wurtzite-structure GaN containing 16.7 at.% strontium and 16.7 at.% germanium relative to total cations, stress-free, one quasi-random Ga32Sr8Ge8N48 cell, single domain by LDA (remark: not checked against measurements; linear only in small strains; functionals disagree widely) -> piezoelectric constant e33 0.37 C/m²
InP (indium(III) phosphide) (space group F4̄3m), O_P at the (111) CTB, a rotation twin, charge +1 by PBEsol on rescaled r2SCAN geometries (VASP) (remark: not checked against measurements; uncertain by about 0.005 eV from the potential step across the fault) -> segregation energy (on the site nearest the fault plane, negative if bound, from the side of the polar fault on which the guest's energy is lower) -0.033 eV
adsorbed Si atom on Ca-terminated CaSi(010) (CrB type), ideal cut, lowest-energy termination by r²SCAN (remark: not checked against measurements; uses lower magnetic states in which it wasn't relaxed) -> Vineyard attempt frequency (along [001]) 6.0 THz, magnitude of the saddle's imaginary frequency (along [001]) 2.8 THz
a-Si₃N₄ with an areal density of 4.3 per nm² for NH₂ and 4.3 per nm² for NH, reaction N-H* + Mo(MeCp)(CO)2(NO) → N-Mo(CO)2(NO)* + MeCpH (Mo(MeCp)(CO)2(NO) = dicarbonyl(methylcyclopentadienyl)(nitrosyl)molybdenum) at a full inhibitor layer of acetylacetone (enol) (bound by Hacac + NH2* → C5H7O2* + NH3; 3.4 per nm²), less one molecule per cell,, 1.16 nm² cell by rev-vdW-DF2//r2SCAN+rVV10 (remark: not checked against measurements; its edge-sharing tetrahedra may be unusually reactive; one patch of a glass that a learned potential made; the slab has a lower form) -> reaction energy (from the separated reactants to the adsorbed products) 1.41 eV
bare InN(112̄0) surface, reaction Be (adatom) + In (top layer) → Be (top layer) + In (adatom) (an adatom's exchange into the top layer), 1.40 nm² cell by RPBE//r2SCAN+rVV10 (remark: not checked against measurements) -> activation barrier 0.43 eV, reverse barrier (from an intermediate) 2.89 eV, overall barrier (largest rise from any state to a later one) 0.45 eV
amorphous Al2O3 with 7.2 OH per nm², inhibitor layer of butyltrihydroxysilane (bound by Si(nBu)(OH)3 + OH* → SiC4H11O3* + H2O), 1.11 nm² cell, 0.9 molecules per nm² by r2SCAN+rVV10 (remark: one patch of a glass that a learned potential made; sensitive to the site; the slab has a lower form) -> fraction of the surface covered by the molecules' van der Waals spheres 0.36, diameter of the widest opening 6.9 Å, mean height of the molecules' top atoms above the surface 3.1 Å
amorphous In-Ga oxide (In:Ga = 1:5), O atom (bonded to 2 In and 1 Ga; 3.56 Å from the defect) at an O vacancy (charge +2; the missing O was bonded to 2 In and 2 Ga; nearest metals Ga at 2.0 Å, In at 2.4 Å, In at 3.0 Å, Ga at 3.1 Å and In at 3.3 Å) by r²SCAN (remark: not checked against measurements; a learned potential made the glass; includes a lasting rearrangement of the glass; without the cell's charged background, about 0.2 eV higher per unit of positive charge; with the core hole its sign may differ) -> initial-state O 1s binding-energy shift (relative to its element's mean in the defect-free film) -0.15 eV, initial-state O 1s binding-energy shift (relative to the same atom without the defect) 0.01 eV
the aqueous cleavage of the Al-N bond of Al(OH)2(H2O)-NHAl(OH)2(H2O) (a cluster model of AlN) by HCl, 3 further explicit waters, etchant at 1 mol/L, its parts already together, a path on which the metal first binds the new group by PBE0-D3(BJ)/SMD//B3LYP-D4 (remark: this method missed its lab check; the metal has fewer neighbors than in many solids, so may react far more easily than its film; the metal may hold too few waters; ωB97M-V's barriers on metals are below measured ones; forms with a further bridge, which can be much lower, were left out) -> Gibbs energy barrier at 25 °C (largest rise from the reactants or any minimum reached first) 51.3 kJ/mol, log10 of the Eyring rate per bond in s⁻¹ (25 °C, 1 mol/L of preassociated etchant) 3.8